First-principles data

Y4TiO4Se4 (C2/m), (010) surface, ending in Se (out of Y4TiO4Se4) over Y4TiO4Se3 (out of Y4TiO4Se4) and Y4TiO4Se4, from the bulk band edges by HSE06 -> VBM depth below vacuum 6.03 eV
BiCu2O4 (2 1 1) (I41/a), O termination above Cu, from the bulk band edges by r²SCAN -> VBM depth below vacuum 5.73 eV
FeMo3S4 (P-1), (010) surface, ending in FeS over S, from the bulk band edges by r²SCAN -> VBM depth below vacuum 5.02 eV
Ca2PO3N (1 0 0) (Pnma), O termination above Ca, from the bulk band edges by r²SCAN -> VBM depth below vacuum 4.01 eV
YAgSn2S4 (1 0 0) (P2/m), a half-occupied layer of YSn termination above 2 S, from the bulk band edges by HSE06 -> VBM depth below vacuum 4.34 eV
TiP2S6 (Fdd2), (100) surface, ending in half a plane of S over S, P, 2 S, Ti, half a plane of S and S, from the bulk band edges by r²SCAN -> VBM depth below vacuum 6.76 eV
ordered In0.125Ga0.875N (0 0 1) (Cm), Ga2N2 termination above N, from the bulk band edges by r²SCAN -> VBM depth below vacuum 5.67 eV
angelellite (Fe4O3(AsO4)2), (1 -1 1)-oriented surface, O termination above FeO, from the bulk band edges by r2SCAN+U -> VBM depth below vacuum 7.92 eV
chromous chloride (1 1 0) (Pnnm), Cl termination above Cl and 2 Cr, from the bulk band edges by r2SCAN+U -> VBM depth below vacuum 6.34 eV
calcium metavanadate (2 0 -1) (C2/m), O termination above V, from the bulk band edges by r²SCAN -> VBM depth below vacuum 8.92 eV
BaAgScTe3 (0 0 1) (P21/m), Te termination above Te and Sc, from the bulk band edges by HSE06 -> VBM depth below vacuum 5.25 eV
Bi2MgO4 (0 0 1) (C2/m), O termination above Bi, from the bulk band edges by r²SCAN -> VBM depth below vacuum 5.54 eV